[r2SCAN] amorphous-phase InGaZnO4, O atom (bonded to 3 In; to 3 In and 1 Ga without the defect; 3.51 Å from the defect) at interstitial H (charge -1; as a hydroxyl; nearest metals Zn at 2.4 Å, Ga at 2.4 Å, Zn at 2.5 Å, In at 2.7 Å and In at 2.8 Å) (remark: such values missed their lab check; a learned potential made the glass; metals trap two of the electrons, and in HSE06 such forms are almost never as stable as charge +1): ¹⁷O C_Q = 3.03 MHz, EFG asymmetry parameter η = 0.41